r2SCAN with HSE06 band edges predicts that a vacancy on the Dy sublattice in DyPS₄ [#142] (8a (0, 0.25, 0.38)) (remark: further charges may be stable) has a zero phonon line (electron capture at charge +1) of 1.64 eV, a relaxation energy (electron capture at charge +1) of 0.99 eV, a mean phonon energy (electron capture at charge +1) of 20 meV, a lower bound on the Huang Rhys factor (electron capture at charge +1) of 49.3, a classical barrier to nonradiative capture (electron capture at charge +1) of 0.11 eV and an emission peak if radiative (electron capture at charge +1) of 0.66 eV.
r2SCAN predicts that electron self-trapping in Aurivillius-phase Bi₂W₂O₉ [#60] has a trapping energy of 0.19 eV, a level below conduction band of 0.92 eV and a distortion energy of 0.73 eV.